First-principles data

| compound | symmetry | functional | volume [Å³/atom] |
|---|---|---|---|
| Ni2SiGe | Pmc21 | GGA-PBE | 13 |